First-principles data

Crystal; Symmetry; Functional; Hole mass (harmonic mean over directions) [m_e]; Shear modulus (Hill average) [GPa]; Young's modulus (Hill average) [GPa]; Elastic constant C11 [GPa]; Elastic constant C12 [GPa]
CsK3S2; P-4m2; DFT-PBEsol; 2.016; 7.34; 19.50; 29.39; 16.05